Simulation summary

Tl(In) (site 2 of 3) in Ba2Pd3AgIn4 in C222 (1 in 12) was studied in r²SCAN, where its lattice parameter along the a axis equals 6.938 Å, its b-axis lattice constant equals 6.950 Å, its unit-cell edge length c equals 10.51 Å, its mean dopant–neighbour distance over the 4 closest atoms equals 2.819 Å and its relative change in volume per atom equals 0.373 %.
I substituting for Se in PbCd4S3Se2 in C2/m (1 in 10) was studied in r²SCAN, where its lattice parameter along the a axis equals 13.31 Å, its b-axis lattice constant equals 3.992 Å, its unit-cell edge length c equals 9.848 Å, its mean dopant–neighbour distance over the 6 closest atoms equals 3.081 Å and its relative change in volume per atom equals 1.384 %.
Within r²SCAN, La4InSnGe4 in P4/m is found to have a lattice parameter along the a axis of 7.706 Å, a unit-cell edge length c of 4.462 Å, a density ρ of 6.767 g/cm3, an average nearest-neighbor distance of 2.886 Å and a mean interatomic distance between lanthanum and its 15 nearest neighbouring atoms of 3.571 Å.
Nb4Mo3Cr in P4/mmm was studied in PBEsol, where its lattice parameter along the a axis equals 3.165 Å, its unit-cell edge length c equals 12.66 Å, its density ρ equals 9.316 g/cm3, its average nearest-neighbor distance equals 2.734 Å and its smallest interatomic separation equals 2.701 Å.